{"compound": "amorphous InGaZnO4 cooled from the melt at 270 K/ps", "system": "In atom (with a share of the trapped electrons; neighbours O at 2.05, 2.13 and 2.18 Å; nearest metal In at 2.80 Å; 4.16 Å from the defect) at an O vacancy holding one H (charge -1; as H on metal; the missing O was bonded to 2 In and 2 Ga; nearest metals Ga at 1.8 Å, Ga at 2.3 Å, In at 2.5 Å, Zn at 3.4 Å and In at 3.5 Å)", "method": "LAK ΔSCF on r2SCAN geometries", "remark": "not checked against measurements; a learned potential made the glass; the structure isn't a minimum in HSE06; it may ionize in a larger cell; metals trap two of the electrons, and in HSE06 such forms are almost never as stable as charge +1; includes a lasting rearrangement of the glass; without the cell's charged background, about 0.2 eV higher per unit of positive charge", "core-level In 3d binding-energy shift (relative to its element's mean in the defect-free film) [eV]": -0.49}